Computed values

In-Ga-O in the amorphous phase (In:Ga at. ratio 1:5), O atom (bonded to 1 In and 2 Ga; 3.12 Å from the defect) at an O vacancy with one H 4.1 Å away (charge +1; as H on metal; the missing O was bonded to 3 Ga; the metals nearest to the vacant site are Ga at 2.2 Å, Ga at 2.6 Å, Ga at 2.9 Å, Ga at 3.1 Å and Ga at 3.1 Å) / LAK on r2SCAN geometries (remark: such values missed their lab check; a learned potential made the glass) / C_Q (e²qQ/h) of ¹⁷O 5.48 MHz
theta-Al2O3 (C2/m), Mg on Al's site next to Mg on Al's site, charge 0, spin 1, on the Al site with 6 O at a mean 1.93 Å and the Al site with 6 O at a mean 1.93 Å, about Ci symmetry, nucleus: Mg with 6 O at 1.96 to 2.13 Å, part of the defect, 2.13 Å from the atom with the most spin, mean of 2 alike / r2SCAN on HSE06 geometries (remark: the sign means little, as η is near 1) / ²⁵Mg quadrupolar coupling constant C_Q 7.67 MHz
zinc-blende GaP (F-43m), N on P's site next to a vacancy of Ga, charge -1, C3v symmetry, local vibrational mode: the highest of 2, 2-fold degenerate / RPBE at r2SCAN's lattice (remark: the cell may be too small) / harmonic wavenumber for a supercell of 64 lattice sites with single-k-point sampling 625 1/cm
bixbyite In2O3, substitutional Bi on the In site, charge +1, spin 1/2, on the In site with 6 O at a mean 2.19 Å, about C2 symmetry, nucleus: O with 3 In at 2.17 to 2.26 Å and 1 Bi at 2.23 Å, 2.23 Å from the atom with the most spin, mean of 2 alike / DD-PBE0 on HSE06 geometries (remark: the sign means little, as η is near 1) / nuclear quadrupole coupling constant of ¹⁷O -2.49 MHz
silicon (amorphous, hydrogenated, 10 at.% H, cell formula H12Si108), reaction Si-H + H2S → Si-SH + H2 of one molecule with one Si-H bond, one 1.49 Å Si–H bond picked for a low transition state, attacked Si bonded to 1 H and 3 Si, leaving H bonded to 1 Si / transition-state theory on r2SCAN+rVV10 (remark: not checked against measurements; a learned potential made the glass; other bonds change too; no tunnelling or back reaction) / log10 of the attempt frequency in s⁻¹ at 25 °C, including the zero-point energy factor 13.7 / log₁₀ k (k in s⁻¹, from the reactant complex, 400 °C) 0.1 / log10 of the attempt frequency in s⁻¹ at 400 °C, including the zero-point energy factor 13.1 / log₁₀ k (k in s⁻¹, from the reactant complex, 900 °C) 5.6 / log10 of the attempt frequency in s⁻¹ at 900 °C, including the zero-point energy factor 13.0
a C dangling bond (backed by three C) near the interface of SiO2 on diamond(111), 0.9 Å into the diamond from interface 1 / TASK (remark: one site in one model; one charge is only metastable; the same calculation in HSE06 failed its lab check on Si and SiC) / transition level above valence band of diamond (+1/0) -0.55 eV
the aqueous cleavage of the Si-O bond of SiF3-OHf(OH)3 (a cluster model of a silicate of Hf) by water (helped by H3PO4), 3 further explicit waters, etchant at 1 mol/L, associative path / PBE0-D3(BJ)/SMD//B3LYP-D4 (remark: this method missed its lab check; includes the metal's uptake of water; the metal may hold too few waters; forms with a further bridge, which can be much lower, were left out) / free energy ΔG of the fourth reaction intermediate referenced to infinitely separated reactants (adduct, 25 °C) -7.2 kJ mol⁻¹ / Gibbs free energy at 25 °C of the fifth transition structure (breaking Si–O bond) referenced to the infinitely separated reactants 1.3 kJ mol⁻¹ / Gibbs energy ΔG of the post-reactive complex relative to the reactants at infinite separation (25 °C) -39.9 kJ mol⁻¹
hexagonal La2O3 (P-3m1), Ge on La's site next to Ge on La's site, charge -1, spin 1/2, about C1 symmetry, nucleus: La with 7 O at 2.30 to 2.93 Å, 3.82 Å from the atom with the most spin / PBEsol on HSE06 geometries (remark: this charge is never the stable one) / site spin magnetisation (Voronoi-cell integration) 0.009 electrons